Calculations on a Zn atom (bonded to 3 O; 3.74 Å from the defect) at interstitial H (charge -1; as H on metal; nearest metals Ga at 1.7 Å, Zn at 1.8 Å, Ga at 2.2 Å, Ga at 2.6 Å and In at 3.5 Å) in amorphous 1:3:6 indium-gallium-zinc oxide with LAK on r2SCAN geometries (remark: such values missed their lab check; a learned potential made the glass; usually not the lowest form at this charge) yield a ⁶⁷Zn quadrupole coupling constant (C_Q) of 59.6 MHz. Calculations on the etch step *RuO + *Cl → RuOCl(g) (the Ru is an adatom, and takes Cl from the terrace) on Ru(0001) with its terrace covered by 4.0 Cl per nm² (1.01 nm^2 surface supercell) with rev-vdW-DF2//r2SCAN+rVV10 (remark: not checked against measurements; a higher saddle may lie on the way; the product is barely a minimum) yield a reverse barrier height referenced to the adsorbed products of 0.01 eV. With HSE06 hybrid DFT, we obtain for Cu on the Ti site (Cu<sub>Ti</sub>) in rutile titanium(IV) oxide (P4<sub>2</sub>/mnm, No. 136) (charge 0, spin 3/2, about C1 symmetry, nucleus: Ti with 6 O at 1.81 to 2.14 Å, 3.06 Å from the atom with the most spin) (remark: hardly checked against measurements for such a metal; a lower, rearranged state exists) a smallest-magnitude principal value of the ⁴⁷Ti hyperfine tensor of 1.06 MHz, an intermediate-magnitude principal value of the ⁴⁷Ti hyperfine tensor of 1.32 MHz, a ⁴⁷Ti hyperfine matrix eigenvalue with the largest absolute value of 1.49 MHz and a core correction A<sub>1c</sub> to the isotropic ⁴⁷Ti HFCC of -0.31 MHz. With r2SCAN + T-matrix and Boltzmann transport, we obtain for O on Ge's site in diamond-cubic Ge (Fd-3m) (neutral, O relaxed off the site, 1e20 defects/cm³, 300 K, relaxation-time approximation) (remark: this method missed its lab check; rough, as an atom is too loosely held to be harmonic; sensitive to a small gap between the defect's levels) a cut-off frequency below which phonon modes account for 50% of the lattice heat conduction of 0.84 THz and a phonon mean free path Λ corresponding to a normalized cumulative thermal conductivity of 50% of 680 nm. Calculations on one H atom on free-standing pristine graphene (where it lands) with rev-vdW-DF2 on r2SCAN+rVV10 geometries yield a total spin magnetic moment of 0.99 μ_B. With LAK on r2SCAN geometries, we obtain for an O atom (bonded to 2 In and 1 Ga; 2.23 Å from the defect) at interstitial H (charge +1; as a hydroxyl; nearest metals Ga at 2.4 Å, Ga at 2.7 Å, Zn at 2.7 Å, Ga at 2.8 Å and Ga at 3.2 Å) in glassy InGaZnO<sub>4</sub> (remark: such values missed their lab check; a learned potential made the glass; includes a lasting rearrangement of the glass) a ¹⁷O QCC (C_Q) of 4.68 MHz. With r2SCAN+rVV10//rev-vdW-DF2, we obtain for the H adatom on Cl-precovered, Si-terminated CoSi<sub>2</sub>(111) (8.1 Cl/nm²) (cell cross-section 1.12 nm^2) (remark: the same calculation in rev-vdW-DF2 missed its lab check on clean surfaces; the surface itself rearranges) a H<sub>2</sub>(g)-referenced formation energy of -0.34 eV and a ΔE<sub>ads</sub> relative to the clean surface (positive = weaker adsorption) of 0.16 eV. With B2GP-PLYP-D3(BJ)//ωB97X-D3(BJ), we obtain for dissociative electron attachment to gas-phase SnBrI yielding SnI⁻ + Br (remark: not checked against measurements) a thermodynamic energy threshold E<sub>thr</sub> at 0 K of 1.86 eV. Calculations on nonpolar layered hexagonal Al<sub>0.75</sub>Sc<sub>0.25</sub>N in which the layers are held flat, beryllium substitutes for 6.25% of the cations and 2.08% of the nitrogen sites are left empty to compensate (σ = 0, single SQS configuration, Al<sub>33</sub>Sc<sub>12</sub>Be<sub>3</sub>N<sub>47</sub>) with DFT-LDA (remark: not checked against measurements) yield an a lattice parameter of 3.369 Å and a c-axis lattice parameter of 4.184 Å. With HSE06 on r2SCAN+rVV10 geometries, we obtain for B in place of Hf at the 180° domain wall on (010) in polar orthorhombic (Pca21) Hf0.5Zr0.5O2 (with the tetragonal pattern reversed and the polar layers in register, which is locally Pbca, cations ordered in planes that alternate along c, charge -1, defect at (0, 0, 0) of the non-polar parent's cell, one defect per 53 Å² of wall, wall moving with oxygen crossing the cation plane) (remark: not checked against measurements; an upper bound; uncorrected for its images' field, which can attract the wall) a migration barrier for the domain-wall step through the defect, easier direction of 2.053 eV, an E<sub>b</sub> (wall step through the defect, harder direction) of 2.060 eV, an overall activation energy for the domain wall to cross the defect, easier direction of 2.081 eV and an overall DW propagation barrier across the defect site (harder direction) of 2.081 eV. Calculations on the gas-phase dissociation InH(NEtMe)⁺ → In(NEtMe) + H⁺ with ωB97M-V//ωB97X-D3(BJ) (remark: not checked against measurements) yield a ΔE of dissociation at 0 K of 8.34 eV. With DD-PBE0 on HSE06 geometries, we obtain for the O-O pair (O<sub>i</sub>–O<sub>i</sub>) in monoclinic hafnium(IV) oxide (charge +1, spin 1/2, about C1 symmetry, nucleus: Hf with 8 O at 2.04 to 2.82 Å, 2.82 Å from the atom with the most spin) (remark: the isotropic part lacks core polarization) an A<sub>iso</sub>(¹⁷⁷Hf) of 5.62 MHz and a dipolar ¹⁷⁷Hf hyperfine coupling constant T (A∥ = a<sub>iso</sub> + 2T) of 2.17 MHz.